NH2NH adsorbed on Ru(0001) already carrying 2.9 PF3 adsorbates per square nanometre, slab cell with a surface area of 1.02 nm²
functional: rev-vdW-DF2
remark: this method missed its lab check on clean surfaces
reaction energy of formation from gaseous NH3 and gaseous H2: -0.13 eV
change in adsorbate binding energy from the clean surface (positive = weakened, negative = strengthened): -0.17 eV

the reaction SiH3CH3* → SiH2CH3* + H* on Co/Si-terminated CoSi(100) precovered with 3.2 Me-amd per nm², 1.56 nm² cell, Me-amd: N,N'-dimethylacetamidinate
functional: harmonic transition-state theory on optB88-vdW//rev-vdW-DF2
remark: the same calculation in rev-vdW-DF2 missed its lab check on clean surfaces' barriers; the layer has a lower arrangement that the search missed
log10(sr) at 300 °C, with sr the reactive sticking coefficient without blocking by the layer: -6.2

amorphous In-Ga oxide (In:Ga = 2:1), In atom (bonded to 5 O at 2.02 to 2.28 Å), defect-free, quenched sample 6
functional: LAK on r2SCAN geometries
remark: such values missed their lab check, which had only other elements; a learned potential made the glass
¹¹⁵In NMR quadrupolar coupling parameter C_Q: -106 MHz

gas-phase proton-transfer reaction Ta(OH)3Br2 + H2O → Ta(OH)4Br + HBr
functional: ωB97M-V//ωB97X-D3(BJ)
remark: this method missed its lab check on transition metals' reaction enthalpies
H(products) − H(reactants) at 298 K: 2.3 kJ mol⁻¹
molar Gibbs energy change on reaction at 100 °C and a pressure of 1 bar: 5.3 kJ mol⁻¹
molar Gibbs energy change on reaction at 200 °C and a pressure of 1 bar: 5.7 kJ mol⁻¹
molar Gibbs energy change on reaction at 300 °C and a pressure of 1 bar: 6.0 kJ mol⁻¹
molar Gibbs energy change on reaction at 400 °C and a pressure of 1 bar: 6.1 kJ mol⁻¹

α-cristobalite SiO2(101) with 4.9 single silanols per nm², reaction Mg-O-H* + Ti(OMe)4 → Mg-O-Ti(OMe)3* + MeOH (next cycle's ligand exchange; following O-H* + MgCp2 → O-Mg(C5H5)* + CpH and then O-Mg(C5H5)* + H2O → O-Mg(OH)* + CpH; the grafted Mg is bonded to two O and one OH of the surface), 1.63 nm² cell
functional: r2SCAN+rVV10
remark: not checked against measurements; the starting surface has a lower form
E_ads before reaction (negative = bound): -2.14 eV
overall reaction energy ΔE (isolated reactants → isolated products): -0.85 eV
reaction energy from isolated reactants to adsorbed products (before desorption): -1.77 eV
ΔE for desorption of the volatile product: 0.92 eV

GaP, Br_P, at the chemical-potential limit giving the lowest formation energy, Δμ(Br) = -1.31 eV, Δμ(P) = -1.05 eV (elemental references)
functional: r2SCAN with HSE06 band edges
remark: not checked against measurements
energy of formation for net charge +2 with the electron chemical potential at the VBM: -0.17 eV
energy of formation for net charge +1 with the electron chemical potential at the VBM: 1.38 eV
energy of formation for net charge 0 with the electron chemical potential at the VBM: 3.28 eV
energy of formation for net charge -1 with the electron chemical potential at the VBM: 5.58 eV
energy of formation for net charge -2 with the electron chemical potential at the VBM: 7.85 eV
energy of formation for net charge -3 with the electron chemical potential at the VBM: 10.89 eV

tetragonal (P42/nmc) HfO2 with Sc on 9.38% of the cation sites and V on 9.38% of the cation sites, stress-free, one quasi-random Hf26Sc3V3O64 cell
functional: DFT (LDA)
remark: not checked against measurements; the tetragonal cell is distorted, and is tetragonal only on average
computed band-gap energy (counting any defect levels): 2.1 eV

H_i defect in amorphous In-W oxide, cation ratio In:W = 14:1, Δμ = 0 relative to ½H2, EF = CBM, sample 3 with 156 atoms
functional: DFT-r2SCAN
remark: a learned potential made the glass; not checked against measurements; the trap may ionise in a larger cell
E_form at the most stable site (OH beside 2 trapped e⁻, q = -1): 0.53 eV